Within rev-vdW-DF2//r²SCAN+rVV10, the reaction H2 → H* + H* on pristine Cu(100) (A = 1.01 nm² per cell) (remark: not checked against measurements) is found to have an energy change of reaction from isolated reactants to adsorbed products of -0.31 eV.